First-principles data

Compound	System	Functional	Remark	Harmonic vibrational wavenumber ν̃ [cm⁻¹]
clean Si(111)-2×2 with adatoms	band of the rock of BH2 bonded to Si (one mode per cell) at the reacting site after the step BH3(g) → BH2* + H* (at an adatom and the nearest rest atom (bare Si and bare Si)), 1.5 nm² cell	DFT-PBEsol	the product may have lower forms	560
OH-terminated amorphous SiO₂ (4.1 OH nm⁻²)	band of the antisymmetric Si-O stretch of OH bonded to Si (mixed with the bend of OH bonded to Si; motion of the slab's own bonds; one mode per cell) at the reacting site after the step O-H* + SiMe3Cl → O-SiMe3* + HCl, 1.5 nm² cell	DFT-PBEsol	such values missed their lab check in r2SCAN+rVV10; one small patch, and a learned potential made the glass; the product may have lower forms	1033